Within PBE0-D3(BJ), the gas-phase reaction BBr3 + NH3 → BBr2(NH2) + HBr (remark: not checked against measurements; the barrier from the reactants' complex may be much higher) is found to have a one-step activation enthalpy at 298 K relative to the separated reactants of -11.2 kJ mol⁻¹ and an activation entropy at 298 K and 1 bar for a single step, relative to separated reactants of -144 J/(mol K).